Relaxed structures from a DFT study of interstitial Zn at the As core of the 90° Shockley partial in AlAs (F-43m)

They can include metastable forms and reference structures, such as a clean host or a free molecule. Learned potentials proposed many of the starting structures, and made any amorphous part.

The defect in the dipole's cell (Al288As288Zn, charge +1, net moment 1 μB), relaxed in r2SCAN:
577
Lattice="19.6482 -19.728 0.0167 22.0094 19.728 -0.0284 0 0 16.0645" pbc="T T T"
Al 22.735 -16.015 0.017
As 22.631 -13.554 0.012
Al 18.006 -12.733 0.011
As 10.986 -10.269 0.018
As 17.977 -10.269 0.009
As 24.895 -10.238 0.006
Al 20.302 -9.448 0.01
As 20.342 -6.985 0.012
As 27.23 -6.983 0.011
Al 15.713 -6.159 0.003
Al 22.663 -6.154 0.012
Al 29.54 -6.197 0.03
Al 8.62 -6.125 0.016
As 8.537 -3.658 0.019
As 15.84 -3.698 0.001
As 22.797 -3.69 0.013
As 29.607 -3.729 0.027
Al 3.832 -2.861 0.01
Al 18.202 -2.878 0.007
Al 25.123 -2.856 0.012
As 18.539 -0.43 0.001
Al 1.128 0.423 0.011
Al 20.863 0.426 -0.006
As 21.171 2.876 0.003
Al 16.658 3.75 0.004
Al 23.503 3.722 0.002
Al 30.618 3.66 0.046
As 30.64 6.134 0.014
As 16.728 6.191 0.008
As 23.621 6.179 0.004
Al 19.032 6.997 0.004
Al 25.951 6.997 0.006
Al 32.984 6.971 -0.008
As 12.147 9.445 0
As 19.061 9.447 0.005
As 25.997 9.46 0.001
Al 14.461 10.206 0.015
Al 21.362 10.282 -0.003
Al 28.324 10.284 0.007
As 14.446 12.643 0.04
As 21.331 12.741 -0.012
As 28.308 12.752 -0.006
Al 16.733 13.473 -0.019
Al 23.638 13.57 -0.013
As 3.467 -0.413 0.075
Al 8.001 0.437 0.059
Al 31.938 -3.032 0.176
Al 14.048 0.637 0.171
As 32.519 -0.623 0.593
Al 11.509 0.647 1.545
As 34.807 -0.641 1.692
As 12.247 -3.604 1.875
Al 24.329 0.434 1.94
As 10.949 2.986 1.942
As 16.978 -16.849 2.004
Al 19.291 -16.012 2.017
As 19.171 -13.556 2.017
As 26.061 -13.508 1.998
Al 14.476 -12.767 2.014
Al 21.484 -12.729 2.019
As 14.473 -10.286 2.013
As 21.453 -10.27 2.017
As 28.331 -10.253 2.007
Al 16.81 -9.454 2.018
Al 30.641 -9.492 2.022
Al 9.823 -9.416 2.032
Al 23.76 -9.434 2.019
As 30.635 -7.055 2.035
As 16.853 -6.983 2.024
As 23.797 -6.976 2.019
As 9.836 -6.921 2.024
Al 19.192 -6.165 2.019
Al 26.108 -6.158 2.02
Al 12.186 -6.092 1.959
As 5.046 -3.666 2.026
As 19.323 -3.701 2.024
As 26.22 -3.696 2.022
Al 35.174 -3.071 1.978
Al 14.673 -2.852 1.987
Al 21.664 -2.862 2.013
Al 28.531 -2.888 2.037
As 21.98 -0.409 1.991
As 28.87 -0.428 2.02
Al 17.48 0.42 2.017
Al 39.355 0.43 1.953
As 4.231 2.876 2.003
As 17.735 2.872 2.011
As 24.67 2.882 1.997
Al 34.192 3.586 1.984
Al 20.048 3.707 2.011
Al 27.036 3.688 1.997
Al 6.485 3.775 1.975
Al 13.225 3.823 2.01
As 34.147 6.079 1.99
As 20.162 6.164 2.012
As 27.124 6.155 2.008
As 13.283 6.25 2.013
Al 8.704 7.036 1.968
Al 15.597 6.995 2.021
Al 22.473 7.003 2.011
Al 29.469 6.961 2.031
As 15.609 9.435 2.03
As 29.507 9.445 2.016
As 22.517 9.464 2.007
Al 17.907 10.25 2.012
Al 24.834 10.294 2.006
As 17.877 12.702 2.003
As 24.816 12.758 1.998
Al 20.166 13.546 1.995
Al 27.137 13.595 2.003
As 20.058 16.003 1.973
Al 22.343 16.85 1.977
As 22.021 19.305 1.978
Al 32.951 -6.345 2.084
Al 7.369 -2.789 2.06
As 15.163 -0.423 2.061
Al 4.67 0.434 2.054
As 31.755 2.827 2.079
As 32.934 -3.932 2.174
As 7.063 -0.334 2.178
Al 31.166 0.442 2.3
As 11.8 -0.416 3.751
Al 35.766 0.37 3.835
Al 11.179 -2.803 3.942
As 38.165 -0.428 3.899
As 20.446 -16.848 4.022
Al 22.746 -16.012 4.03
As 15.665 -13.587 4.018
As 22.633 -13.555 4.025
Al 17.995 -12.75 4.024
Al 24.928 -12.717 4.023
As 10.985 -10.298 4.034
As 17.973 -10.287 4.022
As 24.896 -10.262 4.024
Al 20.296 -9.458 4.024
Al 13.309 -9.423 4.015
Al 27.198 -9.445 4.019
As 20.339 -6.997 4.023
As 27.214 -6.995 4.031
As 13.332 -6.931 3.999
Al 22.656 -6.159 4.023
Al 29.524 -6.222 4.043
Al 15.689 -6.135 4.027
Al 8.68 -6.025 4.036
As 36.308 -3.782 4.019
As 15.786 -3.661 4.036
As 22.78 -3.701 4.021
As 8.707 -3.505 4.043
Al 3.805 -2.869 4.023
Al 18.169 -2.864 4.024
Al 25.099 -2.871 4.023
As 3.469 -0.416 4.013
As 25.334 -0.413 3.98
Al 1.147 0.427 3.993
Al 20.861 0.422 4.019
Al 27.635 0.421 3.972
As 35.435 2.812 3.97
As 14.314 2.881 3.987
As 21.182 2.873 4.014
As 28.174 2.85 4.041
As 7.553 3.024 4.009
Al 16.617 3.698 4.021
Al 23.514 3.712 4.008
Al 37.786 3.678 3.979
Al 9.841 3.815 3.995
As 16.714 6.152 4.025
As 23.632 6.175 4.013
As 9.849 6.255 3.97
Al 32.98 6.936 4.007
Al 12.146 7.039 4.02
Al 19.019 6.975 4.02
Al 25.96 7.005 4.013
As 19.053 9.429 4.016
As 12.146 9.473 4.021
As 26.014 9.476 4.01
Al 14.465 10.216 4.047
Al 21.354 10.271 4.014
Al 28.346 10.313 4.018
As 21.322 12.73 4.004
As 28.358 12.801 4.006
Al 16.732 13.492 4.017
Al 23.627 13.561 4.002
As 23.513 16.018 3.988
Al 18.905 16.847 3.97
As 29.566 -3.772 4.051
As 18.509 -0.414 4.063
Al 14.076 0.42 4.081
Al 30.577 3.636 4.067
As 30.629 6.109 4.069
As 14.454 12.649 4.078
Al 31.848 -2.988 4.156
As 32.256 -0.577 4.213
Al 8.04 0.628 4.285
Al 10.347 0.624 5.417
Zn 30.529 0.449 5.513
Al 39.33 0.412 5.93
As 16.954 -16.864 6.019
Al 19.277 -16.028 6.028
As 19.162 -13.568 6.032
As 26.06 -13.507 6.044
Al 14.486 -12.769 6.028
Al 21.476 -12.74 6.034
As 14.472 -10.291 6.019
As 21.443 -10.28 6.033
As 28.339 -10.247 6.025
Al 16.809 -9.461 6.027
Al 30.647 -9.467 6.044
Al 9.821 -9.422 6.039
Al 23.749 -9.444 6.029
As 16.854 -6.994 6.021
As 23.776 -6.989 6.035
As 9.836 -6.927 6.038
Al 19.19 -6.171 6.027
Al 26.083 -6.177 6.037
Al 12.182 -6.082 6.025
As 5.014 -3.704 6.022
As 19.318 -3.711 6.022
As 26.167 -3.726 6.048
As 12.242 -3.589 6.03
Al 35.197 -2.988 6.044
Al 21.655 -2.87 6.026
Al 7.322 -2.812 6.036
As 35.16 -0.51 6.008
As 21.969 -0.419 6.022
Al 24.283 0.442 6.018
As 4.214 2.882 6.029
As 17.732 2.863 6.027
As 24.647 2.887 6.027
As 10.975 2.951 5.955
Al 34.265 3.604 6.015
Al 20.047 3.695 6.023
Al 26.995 3.718 6.036
Al 6.479 3.772 6.042
Al 13.257 3.751 6.003
As 34.154 6.083 6.02
As 13.283 6.198 6.009
As 20.163 6.155 6.025
As 27.108 6.176 6.03
Al 8.708 7.035 5.99
Al 15.589 6.981 6.035
Al 22.474 6.991 6.022
As 22.514 9.452 6.019
As 29.502 9.453 6.031
Al 17.91 10.238 6.025
Al 24.83 10.279 6.018
As 17.886 12.687 6.018
As 24.803 12.74 6.008
Al 20.168 13.552 6.01
Al 27.121 13.568 6.008
As 20.056 16.015 5.988
Al 22.344 16.858 5.994
As 22.036 19.318 5.971
As 30.651 -7.024 6.053
Al 32.958 -6.269 6.097
Al 28.474 -2.943 6.052
Al 14.651 -2.806 6.067
As 28.5 -0.498 6.055
As 6.755 -0.411 6.109
Al 4.485 0.421 6.065
Al 17.355 0.418 6.08
As 31.824 2.704 6.146
Al 29.452 6.974 6.06
As 15.609 9.425 6.05
As 32.943 -3.824 6.156
As 14.975 -0.356 6.2
Al 32.96 0.371 6.414
As 10.216 -0.411 7.691
Al 10.832 -2.794 7.941
As 20.432 -16.854 8.04
Al 22.729 -16.017 8.047
As 15.672 -13.568 8.041
As 22.63 -13.555 8.043
Al 18.002 -12.739 8.041
Al 24.917 -12.687 8.038
As 10.978 -10.296 8.048
As 17.97 -10.277 8.04
As 24.896 -10.237 8.038
Al 13.313 -9.451 8.03
Al 20.294 -9.453 8.04
Al 27.205 -9.432 8.032
As 13.358 -6.974 8.009
As 20.327 -6.992 8.042
As 27.231 -6.977 8.041
Al 15.707 -6.163 8.033
Al 22.645 -6.161 8.042
Al 8.609 -6.135 8.048
As 36.326 -3.82 8.037
As 15.837 -3.704 8.03
As 22.757 -3.7 8.045
Al 3.825 -2.862 8.04
Al 18.195 -2.879 8.037
Al 25.071 -2.862 8.048
As 18.553 -0.435 8.028
As 38.393 -0.441 8.02
Al 1.125 0.42 8.047
Al 20.864 0.423 8.026
Al 36.119 0.404 8.004
As 35.466 2.81 8.041
As 7.622 2.885 8.016
As 21.177 2.873 8.036
As 14.397 3.021 8.024
Al 23.503 3.716 8.04
Al 37.802 3.702 8.011
Al 9.869 3.786 7.964
Al 16.68 3.763 8.037
As 9.847 6.229 7.988
As 16.749 6.202 8.041
As 23.621 6.174 8.036
Al 32.964 6.938 8.032
Al 12.151 7.005 8.015
Al 19.046 7.004 8.035
Al 25.947 6.996 8.043
As 12.151 9.444 8.021
As 19.068 9.453 8.035
As 25.992 9.457 8.032
Al 21.367 10.284 8.027
Al 28.32 10.275 8.04
As 21.332 12.742 8.019
As 28.299 12.74 8.023
Al 16.741 13.466 8.03
Al 23.637 13.569 8.018
As 23.526 16.027 8.004
Al 18.928 16.817 8.018
Al 29.542 -6.188 8.057
As 8.519 -3.676 8.051
As 29.619 -3.719 8.063
As 3.459 -0.414 8.107
As 25.323 -0.403 8.061
Al 7.929 0.409 8.077
Al 27.622 0.473 8.068
As 28.15 2.881 8.051
Al 30.558 3.594 8.142
As 30.625 6.081 8.057
Al 14.456 10.229 8.055
As 14.44 12.675 8.092
Al 31.945 -3.007 8.224
Al 13.96 0.625 8.29
As 32.524 -0.597 8.717
Al 11.637 0.619 9.393
As 34.807 -0.636 9.792
As 12.253 -3.587 9.892
As 16.983 -16.845 10.043
As 19.173 -13.555 10.049
As 26.06 -13.516 10.028
Al 21.484 -12.731 10.05
As 14.469 -10.289 10.045
As 21.448 -10.273 10.047
As 28.332 -10.259 10.034
Al 30.648 -9.506 10.043
Al 23.754 -9.439 10.049
As 30.643 -7.073 10.048
As 23.784 -6.983 10.047
Al 26.094 -6.172 10.046
Al 12.187 -6.075 9.984
As 26.185 -3.71 10.043
Al 35.173 -3.065 10.043
Al 14.69 -2.826 10.019
As 28.788 -0.45 9.987
Al 39.409 0.439 10.037
As 4.224 2.873 10.034
As 10.957 2.943 9.96
As 17.755 2.866 10.043
Al 34.187 3.584 10.046
Al 20.057 3.706 10.049
Al 6.481 3.764 9.998
Al 13.22 3.81 10.002
As 34.138 6.076 10.031
As 13.287 6.244 10.039
As 20.17 6.163 10.044
Al 8.704 7.031 9.992
Al 15.597 6.994 10.044
Al 22.477 7.003 10.045
As 29.508 9.439 10.045
As 22.519 9.464 10.038
Al 17.912 10.246 10.046
Al 24.834 10.294 10.039
As 17.886 12.695 10.047
As 24.815 12.757 10.029
Al 20.174 13.54 10.033
Al 27.135 13.593 10.032
As 20.074 15.997 10.024
Al 22.356 16.847 10.02
As 22.062 19.305 10.041
Al 19.297 -16.01 10.051
Al 14.471 -12.77 10.051
Al 16.806 -9.457 10.05
Al 9.822 -9.415 10.06
As 16.847 -6.987 10.054
As 9.839 -6.921 10.051
Al 32.938 -6.303 10.14
Al 19.184 -6.168 10.053
As 5.04 -3.671 10.056
As 19.307 -3.705 10.06
Al 21.642 -2.865 10.056
Al 28.49 -2.913 10.054
Al 7.362 -2.795 10.091
As 15.258 -0.429 10.088
As 21.919 -0.41 10.067
Al 4.659 0.429 10.092
Al 17.527 0.408 10.066
Al 24.235 0.449 10.06
As 24.646 2.891 10.056
Al 27.008 3.716 10.076
As 27.114 6.175 10.057
Al 29.469 6.953 10.074
As 15.612 9.435 10.057
As 7.037 -0.344 10.219
As 31.746 2.779 10.166
As 32.903 -3.865 10.265
Al 31.05 0.411 10.433
As 11.786 -0.396 11.698
As 38.158 -0.426 11.945
Al 35.784 0.419 11.894
Al 27.183 -9.481 12.047
Al 13.311 -9.412 12.045
As 13.333 -6.922 12.024
As 29.485 -3.908 12.04
Al 11.192 -2.772 11.957
As 25.374 -0.411 12.04
Al 14.07 0.402 12.04
Al 27.688 0.417 11.972
As 14.31 2.871 11.994
As 35.458 2.857 12.023
As 7.555 3.017 12.034
Al 16.61 3.692 12.035
Al 37.801 3.703 12.014
Al 9.846 3.809 11.976
As 16.714 6.146 12.048
As 9.848 6.25 11.995
Al 12.145 7.034 12.038
Al 19.019 6.971 12.048
Al 32.979 6.957 12.046
As 19.057 9.424 12.049
As 26.014 9.487 12.048
Al 21.357 10.268 12.047
Al 28.348 10.32 12.045
As 21.33 12.726 12.04
As 28.362 12.806 12.034
Al 23.634 13.559 12.037
As 23.524 16.017 12.028
Al 18.906 16.846 12.011
As 20.45 -16.849 12.059
Al 22.749 -16.017 12.064
As 15.677 -13.566 12.052
As 22.629 -13.562 12.058
Al 18.005 -12.739 12.055
Al 24.925 -12.732 12.052
As 10.985 -10.281 12.063
As 17.977 -10.277 12.054
As 24.882 -10.281 12.054
Al 20.3 -9.454 12.055
As 20.339 -6.993 12.055
As 27.182 -7.042 12.054
Al 29.497 -6.327 12.057
Al 22.656 -6.158 12.055
Al 15.692 -6.135 12.06
Al 8.685 -6.019 12.061
As 36.311 -3.783 12.068
As 15.79 -3.666 12.069
As 22.777 -3.698 12.055
As 8.717 -3.501 12.067
Al 3.816 -2.871 12.059
Al 18.171 -2.862 12.067
Al 25.095 -2.868 12.052
As 3.497 -0.415 12.075
As 18.531 -0.416 12.127
Al 1.177 0.43 12.053
Al 20.859 0.429 12.102
As 28.189 2.848 12.077
As 21.177 2.879 12.063
Al 23.504 3.728 12.062
As 30.635 6.109 12.103
As 23.629 6.188 12.055
Al 25.957 7.02 12.06
As 12.145 9.468 12.051
Al 14.464 10.21 12.07
As 14.456 12.644 12.103
Al 16.734 13.489 12.056
Al 30.601 3.627 12.165
Al 31.704 -3.045 12.264
Al 8.051 0.622 12.306
As 31.185 -0.624 12.768
Al 10.382 0.637 13.387
As 28.896 -0.604 13.841
As 34.848 -0.485 13.909
As 14.49 -10.255 14.05
Al 28.472 -3.025 14.044
Al 35.142 -2.951 14.044
Al 39.329 0.421 13.966
As 10.962 2.964 13.965
Al 13.238 3.757 13.987
As 13.279 6.201 14.036
As 34.194 6.16 14.048
Al 8.709 7.026 14.017
As 17.891 12.68 14.049
As 24.809 12.745 14.045
Al 20.171 13.55 14.041
Al 27.129 13.572 14.04
As 20.064 16.013 14.02
Al 22.35 16.858 14.028
As 22.033 19.317 14.008
As 16.965 -16.854 14.05
Al 19.285 -16.021 14.063
As 19.165 -13.563 14.065
As 26.06 -13.512 14.076
Al 14.511 -12.724 14.06
Al 21.479 -12.739 14.066
As 21.442 -10.28 14.066
As 28.334 -10.26 14.057
Al 30.644 -9.487 14.08
Al 9.824 -9.409 14.07
Al 16.825 -9.442 14.061
Al 23.748 -9.449 14.06
As 16.866 -6.98 14.057
As 23.774 -6.995 14.065
As 30.64 -7.049 14.088
As 9.839 -6.916 14.068
Al 32.949 -6.304 14.12
Al 19.202 -6.163 14.064
Al 26.084 -6.2 14.066
Al 12.186 -6.08 14.052
As 5.027 -3.699 14.058
As 19.334 -3.704 14.062
As 26.159 -3.747 14.066
As 12.241 -3.59 14.051
Al 21.673 -2.863 14.068
Al 7.338 -2.818 14.061
Al 14.648 -2.829 14.096
As 22.012 -0.414 14.081
Al 4.529 0.424 14.119
Al 17.356 0.424 14.109
Al 24.337 0.444 14.067
As 4.224 2.88 14.065
As 17.713 2.867 14.059
As 24.656 2.894 14.065
Al 20.034 3.702 14.062
Al 27.009 3.712 14.06
Al 34.273 3.697 14.063
Al 6.488 3.77 14.066
As 20.156 6.16 14.061
As 27.117 6.176 14.064
Al 15.588 6.973 14.054
Al 22.468 6.998 14.06
Al 29.458 6.995 14.081
As 15.611 9.414 14.072
As 22.515 9.457 14.056
As 29.503 9.47 14.06
Al 17.911 10.232 14.055
Al 24.832 10.285 14.055
As 32.922 -3.866 14.18
As 6.814 -0.409 14.17
As 14.966 -0.371 14.182
As 31.94 2.834 14.167
Al 32.626 0.452 14.416
As 10.362 -0.383 15.727
Al 35.986 0.391 15.88
As 13.363 -6.962 16.042
As 36.306 -3.808 16.023
Al 10.864 -2.809 15.98
As 25.553 -0.408 16.011
As 38.29 -0.438 15.997
Al 27.945 0.425 16.002
As 35.477 2.825 16.048
As 28.229 2.87 16.039
Al 37.802 3.706 16.04
Al 9.87 3.799 15.976
As 9.847 6.235 16.025
Al 12.151 7.007 16.048
As 23.532 16.029 16.038
Al 18.907 16.825 16.027
As 20.438 -16.851 16.074
As 15.679 -13.56 16.07
Al 24.917 -12.687 16.069
Al 13.322 -9.437 16.063
Al 27.205 -9.437 16.065
As 7.629 2.895 16.054
As 14.334 3.034 16.053
